Computed values

formula	system	method	remark	¹¹⁵In NMR quadrupolar coupling parameter C_Q [MHz]
non-crystalline InGaZnO4	In atom (bonded to 5 O; 3.43 Å from the defect) at interstitial H (charge +1; as a hydroxyl; nearest metals Zn at 2.3 Å, Ga at 2.5 Å, Zn at 2.6 Å, Ga at 2.7 Å and Zn at 3.4 Å)	LAK on r²SCAN geometries	such values missed their lab check, which had only other elements; a learned potential made the glass	308